DD-PBE0 on HSE06 geometries gives an indium dopant on a hafnium site (InHf) in o-hafnium dioxide (Pca21) (charge +1, spin 1, about C1 symmetry, nucleus: Hf with 7 O at 2.03 to 2.18 Å, 3.16 Å from the atom with the most spin) (remark: a lower, rearranged state exists; the electron may be partly the host's own; the isotropic part lacks core polarization) a Hf-177 isotropic HFCC of -13.5 MHz and a ¹⁷⁷Hf anisotropic hyperfine parameter b (A∥ = a + 2b) of 0.36 MHz.